Computed values

## TiNiSi2, (100)-oriented slab, about 8 Å thick (on the ordered crystal's own axes), with Nb for the outermost Ti
GGA-PBEsol results
vacuum work function: 4.44 eV